DFT results

[DD-RSH-CAM with spin-orbit coupling] monoclinic Zn2GeSiN4 in P21: offset of the lowest direct gap above the band gap calculated with DD-RSH-CAM = 0.00 eV
[DD-RSH-CAM with spin-orbit coupling] anti-Ruddlesden-Popper Ca4Sb2O in I4/mmm: offset of the lowest direct gap above the band gap calculated with DD-RSH-CAM = 0.31 eV
[DD-RSH-CAM] cubic AlKO2: offset of the lowest direct gap above the band gap calculated with DD-RSH-CAM = 0.00 eV
[DD-RSH-CAM with spin-orbit coupling] monoclinic SnZnSbP in Cc: offset of the lowest direct gap above the band gap calculated with DD-RSH-CAM = 0.00 eV